Mo₂O₆TiV [R3] by r²SCAN+D3(BJ)-ATM (remark: doubtful) => formation energy -2.34 eV/atom